Q: What does r2SCAN with semicore states give for the 24 Zn atoms in amorphous InGaZnO4 of low density (5.53 g/cm³) (defect-free, quenched sample 2) (remark: such values missed their lab check; a learned potential made the glass)?
A: The mean size of the quadrupole coupling C_Q of ⁶⁷Zn (over all) is 25.8 MHz, the mean size of the quadrupole coupling C_Q of ⁶⁷Zn (over the 15 bonded to 4 O) is 24.0 MHz and the mean size of the quadrupole coupling C_Q of ⁶⁷Zn (over the 7 bonded to 5 O) is 22.5 MHz.

Task: estimate the HSE06 on r2SCAN geometries result for the 24 Zn atoms in amorphous phase of In-Ga-Zn-O with 1:3:2 cation stoichiometry (defect-free, melt-quenched sample 2) (remark: such values missed their lab check; a learned potential made the glass).
Answer: mean size of the quadrupole coupling C_Q of ⁶⁷Zn (over all) 22.8 MHz, mean size of the quadrupole coupling C_Q of ⁶⁷Zn (over the 19 bonded to 4 O) 23.2 MHz and mean size of the quadrupole coupling C_Q of ⁶⁷Zn (over the 4 bonded to 5 O) 23.5 MHz

Task: estimate the HSE06 on r2SCAN geometries result for the 24 Zn atoms in amorphous phase of In-Ga-Zn-O with 3:1:2 cation stoichiometry (defect-free, melt-quenched sample 1) (remark: such values missed their lab check; a learned potential made the glass).
Answer: mean size of the quadrupole coupling C_Q of ⁶⁷Zn (over all) 19.4 MHz, mean size of the quadrupole coupling C_Q of ⁶⁷Zn (over the 21 bonded to 4 O) 19.5 MHz and mean size of the quadrupole coupling C_Q of ⁶⁷Zn (over the 3 bonded to 5 O) 19.1 MHz

Task: estimate the r2SCAN result for the 14 Zn atoms in amorphous phase of In-Ga-Zn-O with 2:2:1 cation stoichiometry (defect-free, melt-quenched sample 6) (remark: such values missed their lab check; a learned potential made the glass).
Answer: mean size of the quadrupole coupling C_Q of ⁶⁷Zn (over all) 20.4 MHz, mean size of the quadrupole coupling C_Q of ⁶⁷Zn (over the 8 bonded to 4 O) 19.9 MHz and mean size of the quadrupole coupling C_Q of ⁶⁷Zn (over the 5 bonded to 5 O) 22.1 MHz